Computed values

clean cobalt (0001) surface, reaction CoCp2 → C10H9Co* + H* (by C-H scission; CoCp2 = bis(cyclopentadienyl)cobalt) at a full inhibitor layer of aniline (bound by aniline → C6H6N* + ½ H2; 2.0 per nm²), 1.47 nm² cell, gas at 10 Pa by transition-state theory on optB88-vdW//r2SCAN+rVV10 (remark: not checked against measurements; an unconfirmed saddle; the inhibitors move aside, over an unknown barrier; with estimated vibrations) → log10 of the reaction probability per collision (250 °C) -4.3
the reaction Ru(EtCp)(dmpd)* → Ru(CH3C(CH2)CHC(CH2)CH2)(EtCp)* + H* on Ru(10-15), dmpd: 2,4-dimethylpentadienyl by r2SCAN+rVV10//rev-vdW-DF2 (remark: the same calculation in rev-vdW-DF2 missed its lab check; the barrier may be far too high, as the path may not begin at the reactant's lowest pose) → activation barrier from the adsorbed reactant 1.07 eV, energy of the transition state relative to the gas-phase reactant -3.63 eV
amorphous indium zinc oxide (5:1 In:Zn) with one O replaced by Cl, at an O site originally bonded to In at 2.04 Å, In at 2.11 Å, In at 2.15 Å, Fermi level at the conduction band minimum, against ½Cl2 and ½O2 by HISS (remark: a learned potential made the glass; not checked against measurements; one site in one model; includes a lasting rearrangement of the glass) → formation energy (charge -1) 3.36 eV
a-InGaZnO4, O atom (bonded to 3 In; 3.15 Å from the defect) at interstitial H (charge -1; as H on metal; nearest metals Zn at 1.7 Å, Zn at 1.7 Å, Ga at 2.2 Å, In at 2.8 Å and In at 3.0 Å) by r²SCAN (remark: such values missed their lab check; a learned potential made the glass; usually not the lowest form at this charge) → quadrupole coupling C_Q of ¹⁷O 2.89 MHz, field-gradient asymmetry η 0.63
adsorbate-free W(110), surface W atom (bonded to 10 W, and to 3 C of the adsorbate; 0.1 Å above the adsorbate-free surface's top heavy atom) beside intact adsorbed acetylacetone (enol), coverage 0.88 per nm² by r2SCAN on r2SCAN+rVV10 geometries → Bader charge of W (ground state) 0.33 e, Bader charge of W (with the core hole, counting its charge) -0.25 e
the gas-phase dissociative electron attachment e⁻ + SiF(OEt) → SiF + OEt⁻ by PBE0-D3(BJ)//ωB97X-D3(BJ) (remark: not checked against measurements) → thermochemical threshold energy at 0 K 3.25 eV
Cl/GaAs(110) with 13.3 Cl atoms nm⁻² adsorbed on the originally clean surface, removal of one surface atom as GaCl3(g), 1.35 nm² cell by HSE06//r2SCAN+rVV10 (remark: not checked against measurements; a rebuilt layer, which a real surface needn't reach; an upper bound) → removal energy (at the easiest site found, with any ligands taken from the surface) 0.36 eV
a free-standing (001) film of 6 cation layers cut from polar orthorhombic (Pca21) HfO2, polar axis c, 1×2 cell, with 2 × (OH⁻ added on the positive face and H⁺ added on the negative face), doped with 1 Si for Hf per 52 Å² cell, dopants in the outermost cation layer at the polarization's positive face by one-shot HSE06 on r2SCAN+rVV10 orbitals and geometries (remark: the same calculation in r2SCAN+rVV10 missed its lab check) → segregation energy from the film's middle (negative if favorable) -1.247 eV per Si